Calculated properties

At the r2SCAN meta-GGA level, monoclinic PbGe3SSe3 [No. 8] (remark: doubtful: it relaxed to a cell whose proportions differ from the given one's by over 8%; without LO-TO splitting) shows a highest Γ-point phonon frequency of 238 cm^-1.

At the DFT (PBEsol) level, tetragonal Co6MnTi [No. 123] (+0.5% biaxial strain in the (001) plane) shows a net magnetic moment μ of 0.02 μ_B/atom.

At the HSE06 hybrid DFT level, cubic PbCs2F6 [No. 225] shows an electron effective mass of 1.04 m_e.

According to HSE06 hybrid DFT, trigonal AgOsTaO6 [No. 149] (+2% biaxial strain in the (0001) plane) has a net magnetic moment μ of 0.22 μ_B/atom.

At the r2SCAN meta-GGA level, monoclinic AlCsSe2 [No. 15] shows an electron effective mass of 0.29 m_e.

According to SevenNet-l3i5 (machine-learned potential), trigonal CrLiCs2F6 [No. 164] has a shear modulus (VRH average) of 6.89 GPa, a polycrystalline Young's modulus (Hill) of 18.64 GPa, an elastic stiffness constant C11 of 36.77 GPa, an elastic stiffness constant C12 of 15.58 GPa, an elastic stiffness constant C13 of 5.18 GPa and an elastic stiffness constant C33 of 66.53 GPa.

According to DFT (PBEsol), monoclinic BiZrPt16 [No. 12] (remark: without LO-TO splitting) has a highest Γ-point phonon frequency of 206 cm^-1.

At the r2SCAN meta-GGA level, tetragonal CdPb2O3 [No. 139] shows a harmonic mean of the directional hole effective masses of 0.496 m_e.

At the HSE06+D3 level, rhombohedral C4Cl3CoO4Si [No. 146] (+0.75% uniaxial strain along [11-20]) shows a theoretical band gap of 5.42 eV.

At the r2SCAN meta-GGA level, monoclinic ordered Al0.5Ga0.5SbO4 [No. 8] shows a D_calc of 5.355 g/cc, a mean distance to the closest neighbouring atom of 1.880 Å, an a-axis lattice constant of 12.30 Å, a unit-cell parameter b of 3.850 Å, a c lattice constant of 6.419 Å and a β (conventional cell) of 107.2 °.

According to PBEsol+DMFT, monoclinic C4H12Br4CuN2 [No. 15] (at 3 GPa) has a largest paramagnetic-state d-shell local moment at long times of 0.089 μB, a largest unscreened (instantaneous) d-shell local moment of 0.352 μB and a mass enhancement m*/m of 1.036.

According to DFT-LDA, monoclinic Ni7Mo2 [No. 12] has a DOS near EF (about ±0.2 eV) of 0.919 states/eV per atom.